[r²SCAN] Nb2PdAl3 (P63/mmc), (10-10) surface: surface energy per unit area = 2.18 J/m2